{"formula": "rhombohedral tungsten telluride", "sg": "R3m, no. 160", "xc": "vdW-DF-cx", "cell volume per atom [Å³ per atom]": 25.5}
{"formula": "Fe9Sn2Si", "sg": "Immm", "xc": "PBEsol", "cell volume per atom [Å³ per atom]": 12.2}